GFN1-xTB (tight binding) gives Ag2CdI4 (space group P-42m, #111) (remark: without LO-TO splitting) an ω_max(Γ) of 153 1/cm.
DFT-LDA gives Ga6PAs3Sb2 (space group P-4m2) (remark: doubtful: it includes the strain energy of another functional's geometry) a formation energy per atom of -0.22 eV per atom.